At the DD-r2SCAN level, W on In's site next to interstitial H in InGaZnO4 in P2/m (with its cations ordered, on the In site with 6 O neighbours at a mean 2.19 Å, net spin 1 μB at charge +3 and 2 μB at charge +2) (remark: the pair isn't bound at some charges; such values missed their lab check) shows a vertical transition energy for radiative electron capture, initial charge state +3 of 0.28 eV, a vertical excitation energy from the defect level to the CBM, initial charge state +2 of 2.22 eV, a vertical emission energy for radiative capture of a hole by the defect in charge state +2 of 1.86 eV and a Franck-Condon photoionization energy for hole release from charge +3 of 3.80 eV.
At the HISS level, a W interstitial in GaN (net spin 1 μB at charge +5 and 0 μB at charge +4) (remark: an unsure charge correction; such values missed their lab check) shows a vertical transition energy for radiative electron capture, initial charge state +5 of 2.64 eV and a Franck-Condon photoionization energy for hole release from charge +5 of 1.42 eV.
According to HSE06, interstitial Fe in 4H-SiC in P63mc (net spin 0 μB at charge +2 and 1 μB at charge +1, in a metastable form at charge +1) (remark: a lower electronic state was found; such energies were too low in their lab check) has a vertical transition energy for radiative electron capture, initial charge state +2 of 1.53 eV, a vertical excitation energy from the defect level to the CBM, initial charge state +1 of 2.35 eV, a vertical emission energy for radiative capture of a hole by the defect in charge state +1 of 0.79 eV and a Franck-Condon photoionization energy for hole release from charge +2 of 1.61 eV.
At the DD-r2SCAN level, Rh at a substitutional site in Si (net spin 1 μB at charge 0 and 0 μB at charge -1) (remark: such values missed their lab check) shows a vertical transition energy for radiative electron capture, initial charge state 0 of 0.06 eV, a vertical excitation energy from the defect level to the CBM, initial charge state -1 of 0.42 eV, a vertical emission energy for radiative capture of a hole by the defect in charge state -1 of 0.73 eV and a Franck-Condon photoionization energy for hole release from charge 0 of 1.09 eV.
At the HSE06 level, a Ta interstitial in monoclinic HfO2 (net spin 0 μB at charge +3 and 1 μB at charge +2) (remark: the spin is unsure; a lower electronic state was found; the host also self-traps holes; such energies were too low in their lab check) shows a vertical emission energy for radiative capture of a hole by the defect in charge state +2 of 2.46 eV and a Franck-Condon photoionization energy for hole release from charge +3 of 4.33 eV.
According to DD-r2SCAN, an Ag interstitial in quartz (SiO2) in P3221 (net spin 0 μB at charge +1 and 1 μB at charge 0) (remark: one charge is never the lowest (negative U); such values missed their lab check) has a vertical transition energy for radiative electron capture, initial charge state +1 of 1.07 eV, a vertical excitation energy from the defect level to the CBM, initial charge state 0 of 5.10 eV, a vertical emission energy for radiative capture of a hole by the defect in charge state 0 of 5.48 eV and a Franck-Condon photoionization energy for hole release from charge +1 of 9.51 eV.
At the DD-r2SCAN level, Re at a substitutional site in Ge (net spin 1 μB at charge 0 and 0 μB at charge -1) (remark: such values missed their lab check) shows a vertical transition energy for radiative electron capture, initial charge state 0 of 0.58 eV, a vertical excitation energy from the defect level to the CBM, initial charge state -1 of 0.68 eV and a Franck-Condon photoionization energy for hole release from charge 0 of 0.12 eV.
According to HISS, a Cr substitutional on Al in sapphire (Al2O3) (net spin 3 μB at charge 0 and 4 μB at charge -1) (remark: such values missed their lab check) has a vertical transition energy for radiative electron capture, initial charge state 0 of 1.36 eV, a vertical excitation energy from the defect level to the CBM, initial charge state -1 of 4.82 eV, a vertical emission energy for radiative capture of a hole by the defect in charge state -1 of 4.62 eV and a Franck-Condon photoionization energy for hole release from charge 0 of 8.09 eV.
According to DD-r2SCAN, a Ni interstitial in GaAs (net spin 1 μB at charge +1 and 0 μB at charge 0, in a metastable form at charge 0) (remark: such values missed their lab check) has a vertical transition energy for radiative electron capture, initial charge state +1 of 0.29 eV, a vertical excitation energy from the defect level to the CBM, initial charge state 0 of 1.02 eV, a vertical emission energy for radiative capture of a hole by the defect in charge state 0 of 0.32 eV and a Franck-Condon photoionization energy for hole release from charge +1 of 1.06 eV.
According to HISS, a Mo substitutional on In in bixbyite In2O3 (on the In site with 6 O neighbours at a mean 2.19 Å, net spin 1 μB at charge +2 and 2 μB at charge +1, in a metastable form at charge +2) (remark: such values missed their lab check) has a vertical transition energy for radiative electron capture, initial charge state +2 of 0.07 eV and a vertical excitation energy from the defect level to the CBM, initial charge state +1 of 2.16 eV.
According to HSE06, Mn on Zn's site in wurtzite ZnO in P63mc (net spin 4 μB at charge +1 and 5 μB at charge 0) (remark: such energies were too low in their lab check) has a vertical transition energy for radiative electron capture, initial charge state +1 of 0.20 eV, a vertical excitation energy from the defect level to the CBM, initial charge state 0 of 2.49 eV, a vertical emission energy for radiative capture of a hole by the defect in charge state 0 of 0.05 eV and a Franck-Condon photoionization energy for hole release from charge +1 of 2.35 eV.
At the DD-r2SCAN level, an Os substitutional on Si in β-Si3N4 in P63/m (net spin 1 μB at charge +1 and 0 μB at charge 0) (remark: such values missed their lab check) shows a vertical transition energy for radiative electron capture, initial charge state +1 of 4.22 eV, a vertical excitation energy from the defect level to the CBM, initial charge state 0 of 5.62 eV, a vertical emission energy for radiative capture of a hole by the defect in charge state 0 of 1.33 eV and a Franck-Condon photoionization energy for hole release from charge +1 of 2.74 eV.
According to DD-r2SCAN, a Re substitutional on Zr in monoclinic ZrO2 in P21/c (net spin 0 μB at charge +3 and 1 μB at charge +2) (remark: the host also self-traps holes; such values missed their lab check) has a vertical emission energy for radiative capture of a hole by the defect in charge state +2 of 0.80 eV and a Franck-Condon photoionization energy for hole release from charge +3 of 2.64 eV.
According to HSE06, a N antisite on the Al site in AlN (net spin 0 μB at charge +2 and 1 μB at charge +1) (remark: a lower electronic state was found; such energies were too low in their lab check) has a vertical transition energy for radiative electron capture, initial charge state +2 of 1.73 eV, a vertical excitation energy from the defect level to the CBM, initial charge state +1 of 5.37 eV, a vertical emission energy for radiative capture of a hole by the defect in charge state +1 of 0.22 eV and a Franck-Condon photoionization energy for hole release from charge +2 of 3.86 eV.
According to HSE06, a B monovacancy in cubic BAs (net spin 3 μB at charge 0 and 2 μB at charge -1) (remark: the spin is unsure; such energies were too low in their lab check) has a vertical transition energy for radiative electron capture, initial charge state 0 of 0.95 eV, a vertical excitation energy from the defect level to the CBM, initial charge state -1 of 1.26 eV, a vertical emission energy for radiative capture of a hole by the defect in charge state -1 of 0.57 eV and a Franck-Condon photoionization energy for hole release from charge 0 of 0.88 eV.
At the HISS level, a W substitutional on Ga in β-Ga2O3 in C2/m (on the Ga site with 6 O neighbours at a mean 2.00 Å, net spin 1 μB at charge +2 and 2 μB at charge +1) (remark: such values missed their lab check) shows a vertical transition energy for radiative electron capture, initial charge state +2 of 0.83 eV and a vertical excitation energy from the defect level to the CBM, initial charge state +1 of 3.05 eV.
At the HISS level, an O monovacancy in ordered Hf0.5Zr0.5O2 in Pc (on the O site with 2 Hf + 2 Zr neighbours at a mean 2.19 Å, net spin 1 μB at charge +1 and 0 μB at charge 0, in a metastable form at charge +1) (remark: the host also self-traps holes; such values missed their lab check) shows a vertical emission energy for radiative capture of a hole by the defect in charge state 0 of 3.44 eV and a Franck-Condon photoionization energy for hole release from charge +1 of 5.52 eV.